Computed values

Q: What does DFT-PBE give for Hg2AsBr (space group P3m1)?
A: The lowest optical phonon at the zone centre (negative if imaginary) is 10.10 cm⁻¹.

Q: What does DFT-PBEsol give for ordered Si0.5Ge0.5 (space group P63mc)?
A: The lowest optical phonon at the zone centre (negative if imaginary) is 51.14 cm⁻¹.

Q: What does PET-OMat-S+D3(BJ) (machine-learned potential) give for HfTiS4 (space group P3m1)?
A: The lowest optical phonon at the zone centre (negative if imaginary) is 22.74 cm⁻¹.

Q: What does BLYP+D3 give for ordered In0.5Ga0.5Sb (space group P3m1)?
A: The lowest optical phonon at the zone centre (negative if imaginary) is 34.34 cm⁻¹.

Task: estimate the PET-MAD-S 1.6 (machine-learned potential) result for CsGeI2Br (space group P4/mmm).
Answer: lowest optical phonon at the zone centre (negative if imaginary) -119.6 cm⁻¹

Q: What does DFT-PBEsol give for CdHgSSe (space group P3m1)?
A: The lowest optical phonon at the zone centre (negative if imaginary) is 26.97 cm⁻¹.

Q: What does MACE-MPA-0 (machine-learned potential) give for a sheet of NbWS4 (+1.6% biaxial strain in its plane)?
A: The lowest optical phonon at the zone centre (negative if imaginary) is 98.43 cm⁻¹.

Task: estimate the BLYP result for Ca2BiTaO6 (space group P4/mmm).
Answer: lowest optical phonon at the zone centre (negative if imaginary) -254.6 cm⁻¹

Q: What does PET-OMAD-S (machine-learned potential) give for RbN2 (space group I4/mmm) (on the lattice of CsN2)?
A: The lowest optical phonon at the zone centre (negative if imaginary) is 100.6 cm⁻¹.

Q: What does rev-vdW-DF2 give for CdI2-type PtSe2 (biaxial ε∥ = -4.5%, (0001) plane) (remark: doubtful: it relaxed to a cell whose proportions differ from the given one's by over 8%)?
A: The lowest optical phonon at the zone centre (negative if imaginary) is 173.0 cm⁻¹.

Q: What does DFT-PBEsol give for Na2KTlF6 (space group Fm-3m)?
A: The lowest optical phonon at the zone centre (negative if imaginary) is -132.4 cm⁻¹, the mean electronic relative permittivity is 2.036, the long-wavelength refractive index (mean over directions) is 1.427 and the birefringence (extraordinary less ordinary index) is 0.000.

Task: estimate the DFT-PBE result for maldonite (Au2Bi).
Answer: lowest optical phonon at the zone centre (negative if imaginary) 15.70 cm⁻¹

Q: What does Stillinger-Weber (force field) give for Cd2Zn3S4Se (space group R3m)?
A: The lowest optical phonon at the zone centre (negative if imaginary) is 48.06 cm⁻¹.

Task: estimate the PET-OMAD-S (machine-learned potential) result for ZnGeN2 (space group R3m).
Answer: lowest optical phonon at the zone centre (negative if imaginary) 119.8 cm⁻¹

Task: estimate the DFT-PBE result for NaSrIn3P4 (space group P-43m).
Answer: lowest optical phonon at the zone centre (negative if imaginary) 65.15 cm⁻¹

Q: What does PET-OMat-S (machine-learned potential) give for InB2P2As (space group I-4m2)?
A: The lowest optical phonon at the zone centre (negative if imaginary) is 100.1 cm⁻¹.